Within one-shot HSE06 on r2SCAN+rVV10 orbitals and geometries, a free-standing (001) film of 3 cation layers cut from polar orthorhombic (Pca21) Hf0.5Zr0.5O2 (polar axis c, Hf and Zr in alternate planes, 1×2 cell, with 1 × (O²⁻ added on the positive face and O²⁻ taken off on the negative face) per 53 Å² cell) (remark: not checked against measurements; it may have no barrier to the lower form; only metastable) is found to have a surface energy per unit area (mean of both faces) of 1.85 J m⁻² and an energy with respect to the bulk monoclinic (P21/c) phase of 1083.3 meV per cation.